1. InAs(110) clean surface, reaction AsH2C(CH3)3(g) → AsHC(CH3)3* + H* (dissociative adsorption; AsHC(CH3)3 goes to the In atom and H to the As atom) at two bonded surface atoms (bare In and bare As), surface cell area 1.57 nm²: r²SCAN+rVV10 As-In distance at the transition state (a bond that the reaction forms) 2.66 Å, H-As distance at the transition state (a bond that the reaction forms) 1.74 Å, As-H distance at the transition state (a bond that the reaction breaks) 1.91 Å, lower bound on the transition state's imaginary frequency 588 cm-1